compound  space group  system  theory  remark  maximum zone-center phonon frequency (no LO-TO splitting) [cm^-1]  measured
TiSiO₄  #65  -1% biaxial strain in the (001) plane  PBE  without LO-TO splitting  846  -
rutile SnO₂  -  -1.5% uniaxial strain along [001]  PBEsol  without LO-TO splitting  736  unstrained SnO2 (rutile, P42/mnm): highest zone-centre phonon = 782 cm⁻¹ (single crystal, B2g, Raman active)